Computed values

1. SrCeO3 in P3m1, (11-20) surface, 9.6 Å film: HSE06 EA 1.48 eV